Simulation summary

Crystal & Symmetry & System & Functional & Result \\
\hline
SrLaZnRuO$_6$ & Pc, #7 & T/K = 300 & r2SCAN meta-GGA & κ$_{ph}$ ∥ a 3.2 W m⁻¹ K⁻¹; lattice contribution to the b-axis thermal conductivity 2.6 W m⁻¹ K⁻¹; c-axis phonon thermal conductivity k$_{ph}$ 3.4 W m⁻¹ K⁻¹ \\
Na$_4$PbO$_4$ & P-1, #2 & T/K = 300 & r2SCAN meta-GGA & κ$_{lat}$ 2.4 W m⁻¹ K⁻¹; κ$_{lat}$ without phonon-isotope scattering 2.4 W m⁻¹ K⁻¹; lattice thermal conductivity at a grain size of 100 nm 1.8 W m⁻¹ K⁻¹; lattice component of thermal diffusivity 1.1 mm²/s; volumetric heat capacity at constant volume 2.32 MJ/(m³ K); mode-heat-capacity-weighted average anharmonic linewidth as a percentage of frequency 3.5 \\
Gd7LuO12 & I212121 & at 300 K & r2SCAN meta-GGA & κ$_{ph}$ ∥ a 9.4 W m⁻¹ K⁻¹; lattice contribution to the b-axis thermal conductivity 9.7 W m⁻¹ K⁻¹; c-axis phonon thermal conductivity k$_{ph}$ 9.4 W m⁻¹ K⁻¹ \\
CoAs$_2$O$_4$ & P4$_2$/m, #84 & T/K = 600 & r²SCAN+U & κ$_{lat}$ 2.7 W m⁻¹ K⁻¹; κ$_{lat}$ without phonon-isotope scattering 2.7 W m⁻¹ K⁻¹; lattice thermal conductivity at a grain size of 100 nm 2.2 W m⁻¹ K⁻¹; lattice component of thermal diffusivity 0.98 mm²/s; volumetric heat capacity at constant volume 2.72 MJ/(m³ K); mode-heat-capacity-weighted average anharmonic linewidth as a percentage of frequency 4.4 \\
orthorhombic perovskite LaScO$_3$ & - & T/K = 600 & r2SCAN meta-GGA & κ$_{ph}$ ∥ a 2.5 W m⁻¹ K⁻¹; lattice contribution to the b-axis thermal conductivity 2.7 W m⁻¹ K⁻¹; c-axis phonon thermal conductivity k$_{ph}$ 2.9 W m⁻¹ K⁻¹ \\
CuCoO$_3$ & R-3, #148 & T/K = 300 & r²SCAN+U & κ$_{ph}$ ∥ a 36 W m⁻¹ K⁻¹; lattice contribution to the b-axis thermal conductivity 36 W m⁻¹ K⁻¹; c-axis phonon thermal conductivity k$_{ph}$ 38 W m⁻¹ K⁻¹ \\
monoclinic LaTaO$_4$ & - & T/K = 300 & r2SCAN meta-GGA & κ$_{ph}$ ∥ a 1.8 W m⁻¹ K⁻¹; lattice contribution to the b-axis thermal conductivity 2.5 W m⁻¹ K⁻¹; c-axis phonon thermal conductivity k$_{ph}$ 4.1 W m⁻¹ K⁻¹ \\
Na$_4$NpO$_5$ & I4/m, #87 & T/K = 600 & r2SCAN meta-GGA & κ$_{ph}$ ∥ a 2.4 W m⁻¹ K⁻¹; lattice contribution to the b-axis thermal conductivity 2.4 W m⁻¹ K⁻¹; c-axis phonon thermal conductivity k$_{ph}$ 3.6 W m⁻¹ K⁻¹ \\